Simulation summary

compound & symmetry & system & theory & remark & result \\
\hline
gaseous Al(CF3)Cl & - & name: chloro(trifluoromethyl)aluminium & ωB97M-V//ωB97X-D3(BJ) & - & Al 3s contribution to the orbital from which the electron is removed in vertical ionisation 38 %; Al 3p contribution to the orbital from which the electron is removed in vertical ionisation 28 %; Cl 3p contribution to the orbital from which the electron is removed in vertical ionisation 11 %; C 2p contribution to the orbital from which the electron is removed in vertical ionisation 5 %; F 2p contribution to the orbital from which the electron is removed in vertical ionisation 5 %; C 2s contribution to the orbital from which the electron is removed in vertical ionisation 4 % \\
Ti-site-substituted CaTiO3 in the perovskite structure (7 Zr per 8 f.u.) & - & one quasi-random supercell, stress: none, space group: P-1, pseudocubic axes: a ≤ b ≤ c & PBEsol on r2SCAN+rVV10 geometries & not checked against measurements & average a-axis dynamical effective charge of calcium 2.35 e; site-averaged b-axis Born effective charge of calcium 2.43 e; ⟨Z*cc⟩ of Ca 2.46 e; average a-axis dynamical effective charge of zirconium 5.83 e; site-averaged b-axis Born effective charge of zirconium 5.93 e; ⟨Z*cc⟩ of Zr 5.93 e \\
Ir & Fm-3m & free-standing 1.78 nm thick (111) film, 8 atomic layers, 300 K, current along [1-21] & PBEsol on rescaled r2SCAN geometries & not checked against measurements & ballistic electrical conductance per unit width with a rigid -0.2 eV shift of the Fermi level 41.2 G₀/nm; ballistic electrical conductance per unit width with a rigid -0.1 eV shift of the Fermi level 39.5 G₀/nm; ballistic electrical conductance per unit width with a rigid +0.1 eV shift of the Fermi level 36.8 G₀/nm; ballistic electrical conductance per unit width with a rigid +0.2 eV shift of the Fermi level 36.2 G₀/nm \\
low-density non-crystalline InGaZnO4 (mass density 4.75 g/cm³) & - & O atom (bonded to 1 Ga and 2 Zn at 1.81 to 1.92 Å), quenched, defect-free, sample ID 5 & r2SCAN with semicore states & such values missed their lab check; a learned potential made the glass & ¹⁷O QCC (C_Q) 6.10 MHz \\
TiN & Fm-3m, #225 & random substitution of nitrogen by carbon, 6% of N sites, equivalent to 2.9 per 100 total lattice sites & r2SCAN on PBEsol geometries & - & density of states at the Fermi level 0.37 states/(eV atom) \\
a-GaZnO (Ga:Zn = 1:5) & - & O atom (bonded to 4 Zn; 2.85 Å from the defect) at an O vacancy holding two H (charge 0; as two H on metals; the missing O was bonded to 2 Ga and 1 Zn; nearest metals Ga at 1.7 Å, Zn at 1.9 Å, Ga at 2.9 Å, Zn at 3.4 Å and Zn at 3.6 Å) & DFT (r2SCAN) & not checked against measurements; a learned potential made the glass; includes a lasting rearrangement of the glass; with the core hole its sign may differ & O 1s binding energy shift in the initial-state approximation, relative to the O mean in the pristine film 0.05 eV; ΔEB(O 1s, initial state) with respect to the same site in the defect-free cell -0.01 eV \\
gaseous PbMe2 & - & name: dimethyllead & ωB97M-V//ωB97X-D3(BJ) & not checked against measurements & ionisation energy (vertical) 7.99 eV; IE_ad 7.69 eV; EA_vert 0.54 eV; adiabatic electron affinity EA_ad 0.63 eV; vertical detachment energy of the anion 0.66 eV \\
face-centered cubic Pb & - & r²SCAN geometry & hybrid DFT (HSE06) & - & ρ₀λ product (constant mean free path approximation) 8.16 ×10⁻¹⁶ Ω m² \\
WCl6/t-WSi2(112) (Si-terminated) & - & - & rev-vdW-DF2 & this method missed its lab check; some starts fell apart, so it may be short-lived & adsorption energy ΔE_ads (exothermic negative) -2.27 eV; reaction energy of formation from solid tungsten, gaseous HCl and gaseous H2 -3.54 eV \\
beta-Si3N4 & P63/m & C on Si's site next to O on N's site, charge 0, spin 1/2, on the N site with 3 Si at a mean 1.73 Å, about Cs symmetry, nucleus: Si with 4 N at 1.73 to 1.74 Å, 4.68 Å from the atom with the most spin, mean of 2 alike & hybrid DFT (HSE06) & - & spin-up minus spin-down electron count in the atom's Voronoi cell 0.002 electrons; d contribution to the site's PAW-sphere spin magnetisation 0.001 electrons \\
non-crystalline SiO2 with 4.1 surface OH groups per square nanometer & - & H2 adsorbed on a full inhibitor layer of butylphosphonic acid (bound by BuPO3H2 + OH* → PC4H10O3* + H2O; 3.4 per nm²), 1.45 nm² supercell, gas pressure 10 Pa & transition-state theory on rev-vdW-DF2//r2SCAN+rVV10 & r2SCAN+rVV10 missed its lab check on layers' densities and losses; one patch of a glass that a learned potential made; the slab has a lower form & log10 θeq of the intact molecule at 250 °C, neglecting reactions -7.9 \\
gaseous SnMe(NH2) & - & name: amido(methyl)tin & r2SCAN-D4//ωB97X-D3(BJ) & not checked against measurements & ionisation energy (vertical) 8.15 eV; IE_ad 7.89 eV; EA_vert 0.21 eV; adiabatic electron affinity EA_ad 0.45 eV; vertical detachment energy of the anion 0.61 eV \\
ordered Hf0.5Zr0.5O2 & P21, #4 & tungsten incorporated on the zirconium sublattice (WZr), alloy with an ordered atomic arrangement & hybrid DFT (HSE06) & spin-orbit coupling matters here, and is left out; less sure for a partly filled d or f shell; the host's gap may be too narrow & trap level Et − Ev (-1/-3) 5.11 eV; trap depth Ec − Et (-1/-3) 0.64 eV \\
amorphous HfO2 with 6.7 OH/nm² after adsorption of 5.0 HCl/nm² & - & simulation cell with a 1.20 nm² cross-section parallel to the surface & r2SCAN+rVV10 & a rebuilt layer, which a real surface needn't reach; from a provisional projection; one patch of a glass that a learned potential made & avg. ICOHP (Hf–O back bonds, intact), before modification, surface Hf binding 1 added Cl -4.23 eV; ICOHP_avg,after of retained Hf–O back bonds for surface Hf coordinated by 1 added Cl -4.26 eV \\
fluorinated wurtzite ZnO(10-10), with 11.9 F per nm² & - & surface O atom (bonded to H and 2 Zn; 1.7 Å below the adsorbate-free surface's top heavy atom) beside reacted HCOOH (split into CHO2 (on Zn) and H (on O)), coverage 0.75 × 10¹⁴ cm⁻² & PBEsol ΔSCF on r2SCAN+rVV10 geometries & its lab check passed, but had no case like this; the surface is metastable, as it has a lower form; other products may be lower & BE(O 1s) relative to E_vac of the surface prior to adsorption (single-line experimental calibration) 538.91 eV; O 1s binding energy shift relative to the substrate peak 1.71 eV \\
the reaction cyclo[CH(SiCl3)CHCHCHCH]* → (Cp)* + SiCl3* on Ni/Si-terminated NiSi(111) & - & - & rev-vdW-DF2 & - & Si–C distance in the transition state, breaking bond 2.25 Å; TS imaginary mode frequency with a frozen slab (absolute value) 192 1/cm; Bader charge on the adsorbate in the transition state (net) -2.28 e; ZPE correction to Ea,fwd -0.06 eV \\
pristine rhodium (111) substrate & - & C atom (bonded to H, 2 C and Ru, and to Rh of the surface) of intact adsorbed Ru(EtCp)2, coverage 1.01 × 10¹⁴ cm⁻² & PBEsol ΔSCF on r2SCAN+rVV10 geometries & its lab check passed, but had no case like this; partly dissociated, with a bond stretched by over 18% & C 1s binding energy (referenced to the Fermi level, calibrated to one measured line) 284.53 eV \\
DB_As (back bonds to 2 Ga + 1 Al) near the Al2O3/GaAs interface on the As-terminated (001) face of GaAs & - & 1.0 Å into the GaAs from interface 2, the lower As-terminated (001) face of GaAs against Al2O3, total charge +1, reaction: As-H + H on an anion → bare As + H2 & DFT (r2SCAN) & one path at one site in one model; the bonds that change differ from those named; an end point may not be fully relaxed; more than one step, with one saddle converged; a lower spin state wasn't relaxed; not checked against measurements & activation energy of the reverse reaction 1.89 eV \\
otherwise H-covered Si(001)-2×1 & - & band of the scissor of SiH2 bonded to two Si (one mode per cell) at the reacting site before the step Cl* + H* → HCl(g) (with one atom from each of two neighbouring top atoms that aren't dimerised (SiH-Cl and SiH-H); each site atom also has an outer H), 2.4 nm² cell & DFT-PBEsol & not checked against measurements; rough, from few k-points & integrated IR absorption intensity per cell, summed over both in-plane polarisations 4.4 km/mol \\
hydroxylated α-Al2O3(0001), with 15.3 bridging OH per nm² & - & C atom (in CH4AlO; bonded to 3 H and Al) of the adsorbed product of the step O-AlMe2* + H2O → O-AlMe(OH)* + CH4 (earlier: AlMe3 monomer binds at O-H and loses Me as CH4), coverage 0.73 per nm² & PBEsol ΔSCF on r2SCAN+rVV10 geometries & its lab check passed, but had no case like this; the product may have lower forms & BE(C 1s) relative to E_vac of the surface prior to adsorption (single-line experimental calibration) 287.43 eV \\
hydroxylated monoclinic ZrO2(-111) facet bearing 4.5 bridging OH groups per square nanometer & - & bis(2,4-dimethylpentadienyl)ruthenium adsorbed, 1.33 nm² supercell, gas pressure 10 Pa & transition-state theory on r2SCAN+rVV10 & not checked against measurements & log10 θeq of the intact molecule at 250 °C, neglecting reactions -3.9 \\
Y3Tl5 & Cmcm, #63 & geometry optimized at the r²SCAN level, axis convention b < a < c & LAK & - & specific Sharvin conductance, (111) plane 0.315 ×10¹⁵ S/m² \\
Ta(NMe2)5 adsorbed on bare Mo(110) & - & coverage 0.89 per nm², reacted: split into TaC8H24N4 (on Mo) and C2H6N (on Mo), 1 Ta-N bond opened & rev-vdW-DF2 & the same calculation in r2SCAN+rVV10 missed its lab check; other products may be lower & reactive chemisorption energy, gas-phase reference (negative = exothermic) -2.69 eV \\
CH3NC(CH3)NCH2* dissociation to CH3NC(CH3)NCH* + H* at the (0001) surface of ruthenium & - & - & rev-vdW-DF2 & - & C–H distance in the transition state, breaking bond 1.53 Å; TS imaginary mode frequency with a frozen slab (absolute value) 807 1/cm; Bader charge on the adsorbate in the transition state (net) -0.55 e; ZPE correction to Ea,fwd -0.14 eV \\
H-terminated In0.5Ga0.5P(001)-(2×2) & - & reaction SiH4(g) + H* → SiH3* + H2(g) (exchange with a surface group; the molecule's H atom bonds to the surface group's H atom, and the rest of the molecule stays on the surface) at a surface P atom, a single H on every dimer, surface cell of 1.28 nm² & transition-state theory on r2SCAN+rVV10 & not checked against measurements; one random arrangement of the alloy & log rate (base 10, s⁻¹ per free site) with the gas at 1 Torr as the initial state, at 400 °C -7.9; log rate (base 10, s⁻¹ per free site) with the gas at 1 Torr as the initial state, at 550 °C -6.0; log rate (base 10, s⁻¹ per free site) with the gas at 1 Torr as the initial state, at 700 °C -4.6; log10[k(400 °C)/s⁻¹], starting from the adsorbed state -0.9; log10[k(550 °C)/s⁻¹], starting from the adsorbed state 1.2 \\
SiCl4 adsorbed on bare TiC(100) & - & coverage 0.82 per nm², intact & r2SCAN+rVV10 & this method missed its lab check & adsorbate binding energy Eb (more negative = stronger binding) -1.64 eV \\
gaseous Y(OH)2⁺ & - & singlet, cation of: dihydroxoyttrium & ωB97X-D3(BJ) & - & Y partial atomic charge (Hirshfeld) 1.42 e; Hirshfeld charge per hydroxo ligand -0.21 e \\
rutile TiO2 with 1 Ti replaced by V and 1 O by N in a supercell of 8 formula units & - & most stable configuration found, cell and ions fully relaxed, Cm symmetry, ideal rutile axes (a ≤ b) & r2SCAN+rVV10 & not checked against measurements; the cell is polar, so this may be a frozen ferroelectric's response; undoped rutile TiO2 comes out much too soft; includes local shifts around the defects & P_ion (formal charges) 17.8 μC cm⁻² \\
Te-substituted rutile TiO2 (2 Te_Ti per 8-f.u. cell) & - & single-domain Cm phase at 0 K, one quasirandom cell, lattice parameters fixed at their stress-free values, ideal rutile frame with a ≤ b & r2SCAN+rVV10 with PBEsol's Born charges and ε∞ & this method missed its lab check; a very soft mode makes the permittivity uncertain along one axis; the cell is polar, so this may be a frozen ferroelectric's response; undoped rutile TiO2 comes out much too soft & mean static relative permittivity 316; static εr (E ∥ a) 372; static κ along the b axis 372; total (ionic + electronic) dielectric constant in the c direction 205 \\
first saddle point on the pathway for aqueous-phase Si–N cleavage by NH3 in a Si(OH)3–NHSiH3 cluster representing silicon nitride & - & 3 further explicit waters, etchant at 1 mol/L, associative path; at this point: Si-O forms and H transfer & B3LYP-D4/C-PCM & - & Si-N bond distance (bond to the leaving group) 1.730 Å; imaginary frequency magnitude 433 1/cm; length of the partially formed Si-O bond 1.965 Å; angle θ between the incipient bond and the bond to the leaving group (LG) 88 degrees \\
LuOsB2 & Pnma & r2SCAN structure, axes b < a < c & DFT (r2SCAN) & - & specific Sharvin conductance, (001) plane 0.229 ×10¹⁵ S/m²; specific Sharvin conductance, (100) plane 0.261 ×10¹⁵ S/m²; specific Sharvin conductance, (010) plane 0.231 ×10¹⁵ S/m²; specific Sharvin conductance, (110) plane 0.249 ×10¹⁵ S/m²; specific Sharvin conductance, (101) plane 0.235 ×10¹⁵ S/m²; specific Sharvin conductance, (011) plane 0.230 ×10¹⁵ S/m² \\
Au & Fm-3m, #225 & As_Au at the ISF on the (111) plane & r2SCAN (VASP) & - & relaxation volume far from the fault 1.8 Å3 \\